[MS1] epsilon-GaSe, Cr substituting for Ga (site 1 of 2), substituted fraction x = 1/16 (remark: doubtful: the moment doesn't fit the electron count, so bands are partly filled on this k-mesh): net spin moment of the cell = 3.111 μB, largest spin moment on one atom = 3.255 μB
[r²SCAN+SOC] Ga4CuPt (space group #123), (101) surface plane, 6.7 Å thick (remark: doubtful: it includes the strain energy of another functional's geometry): surface energy = 0.96 J/m2